Compound	Space group	Case	Theory	Result
S2Se2TaW	No. 156	-2.4% (0001) biaxial strain	PBE+D3(BJ)	volume per atom 18.5 Å³ per atom
Al3In3LuMg	No. 115	-	PET-OMat-S (machine-learned potential)	second-order elastic constant C44 13.58 GPa
Ru3RhAl4	Im-3m	-	PET-OMat-S (machine-learned potential)	lowest optical-branch frequency at the BZ center (negative for an imaginary mode) 107.4 cm-1
CdHgSTe	No. 25	-	PET-MAD-S 1.6 (machine-learned potential)	formation enthalpy -0.46 eV per atom